First-principles data

HSE06 run on B replacing Si near the interface of HfO₂ on Si(001), 3.1 Å into the Si from interface 1, the upper (001) face of Si against HfO2 (remark: one site in one model; this method missed its lab check) finished: transition level above valence band of Si (0/-1) = 0.13 eV
HSE06 run on Au on Si's site near the interface of pseudomorphic Si0.75Ge0.25 on Si(001), 2.0 Å into the Si from interface 1, at a site bonded to 4 Si (remark: one site in one model; one charge is only metastable) finished: transition level above valence band of Si (-1/-2) = 1.17 eV, transition level below conduction band of Si (-1/-2) = -0.04 eV